OH⁻-driven scission of the Ge–O bond of Ge(GeH3)2(OH)–OGeH3, a cluster model of native germanium oxide, in aqueous solution, 3 additional explicit water molecules, 1 M etchant, associative mechanism by ωB97M-V/SMD//B3LYP-D4 (remark: this method missed its lab check; the change with temperature is unreliable) -> Gibbs free energy of activation ΔG‡ at 80 °C for the greatest climb from the reactants or any previously reached minimum 51.1 kJ/mol, common logarithm of the transition-state theory (TST) rate per bond per second in 1 molar etchant at 80 °C 5.3
AlSb (aluminum antimonide) (F-43m, #216), under (111)[-1-12] shear, all other stress components relaxed by r2SCAN (remark: this method missed its lab check) -> ideal shear strength (ISS) taken as the first peak in true stress 7.99 GPa, τ_ideal/G 0.297
the reaction NbF5* + Si* → NbF4* + SiF* on Si-terminated NbSi2(10-12) precovered with 13.7 Si per nm², 1.53 nm² cell by rev-vdW-DF2 (remark: the layer has a lower arrangement that the search missed; the surface itself rearranges) -> Nb-F bond length in the transition state (breaking bond) 2.02 angstrom, length of the forming F-Si bond in the transition state 2.19 angstrom, abs(ν_imag) at the TS, rigid slab 97 cm⁻¹, net QTAIM charge on the adsorbate in the transition state 0.01 e, ΔE_ZPE‡ for the forward reaction -0.03 eV
the reaction H2* → 2 H* on Si-terminated NiSi2(111) precovered with 9.5 Cl per nm², 1.15 nm² cell by optB88-vdW//rev-vdW-DF2 (remark: not checked against measurements; the surface itself rearranges) -> reaction energy for separately adsorbed reactants and products -0.14 eV